First-principles data

| Formula | System | Method | Remark | Result |
|---|---|---|---|---|
| gaseous NI3 | name: nitrogen triiodide | B2GP-PLYP-D3(BJ)//ωB97X-D3(BJ) | not checked against measurements | adiabatic ionization energy 8.21 eV; vertical electron affinity 2.09 eV; adiabatic electron affinity 2.65 eV; anion vertical detachment energy 2.63 eV |
| gaseous GeHCl | name: chlorogermylene | B2GP-PLYP-D3(BJ)//ωB97X-D3(BJ) | not checked against measurements | adiabatic ionization energy 9.31 eV; vertical electron affinity 1.07 eV; adiabatic electron affinity 1.25 eV; anion vertical detachment energy 1.37 eV |
| gaseous SiH3OO | name: silylperoxyl radical | CCSD(T)//ωB97X-D3(BJ) | the ion is at best metastable | adiabatic ionization energy 9.54 eV |
| gaseous CH2I | name: iodomethyl radical | r²SCAN-D4//ωB97X-D3(BJ) | - | adiabatic ionization energy 8.53 eV |
| gaseous C6H4Cl (SMILES Clc1cc[c]cc1) | - | ωB97M-V//ωB97X-D3(BJ) | not checked against measurements | adiabatic ionization energy 8.36 eV |
| gaseous TiClI | name: chloroiodotitanium | ωB97M-V//ωB97X-D3(BJ) | not checked against measurements | adiabatic ionization energy 8.08 eV |
| gaseous GaH3(SMe2) | name: (dimethyl sulfide)trihydridogallium | PBE0-D3(BJ)//ωB97X-D3(BJ) | not checked against measurements; DFT may falsely share the charge between the ion's pieces | adiabatic ionization energy (the cation is in loosely held pieces) 8.42 eV |
| gaseous WOCl3(PMe3) | name: trichlorooxo(trimethylphosphine)tungsten | ωB97M-V//ωB97X-D3(BJ) | not checked against measurements | adiabatic ionization energy 7.52 eV |
| gaseous GeBr4 | name: germanium tetrabromide | r²SCAN-D4//ωB97X-D3(BJ) | not checked against measurements | adiabatic ionization energy 10.08 eV; vertical electron affinity 1.43 eV; adiabatic electron affinity 2.42 eV; anion vertical detachment energy 3.42 eV |
| gaseous GaH2(NMe2) | name: (dimethylamido)dihydridogallium | B2GP-PLYP-D3(BJ)//ωB97X-D3(BJ) | not checked against measurements | adiabatic ionization energy 7.90 eV |
| gaseous YF | name: yttrium monofluoride | PBE0-D3(BJ)//ωB97X-D3(BJ) | - | adiabatic ionization energy 6.47 eV |
| gaseous BCl2Br | name: bromodichloroborane | r²SCAN-D4//ωB97X-D3(BJ) | - | adiabatic ionization energy 10.58 eV |
| gaseous CF2=CH | name: 2,2-difluorovinyl radical | CCSD(T)//ωB97X-D3(BJ) | a ground state's spin is unsure | adiabatic ionization energy 10.32 eV |
| gaseous InF3(NCMe) | name: (acetonitrile)trifluoroindium | B2GP-PLYP-D3(BJ)//ωB97X-D3(BJ) | not checked against measurements | adiabatic ionization energy 11.52 eV; vertical electron affinity 0.12 eV; adiabatic electron affinity (the anion is in loosely held pieces) 1.93 eV; anion vertical detachment energy (the anion is in loosely held pieces) 4.26 eV |
| gaseous WF6 | name: tungsten hexafluoride | B2GP-PLYP-D3(BJ)//ωB97X-D3(BJ) | not checked against measurements | adiabatic ionization energy 13.80 eV; vertical electron affinity 2.47 eV; adiabatic electron affinity 3.02 eV; anion vertical detachment energy 3.51 eV |
| gaseous [AlH3]2 | name: aluminium trihydride dimer | r²SCAN-D4//ωB97X-D3(BJ) | - | adiabatic ionization energy 9.35 eV |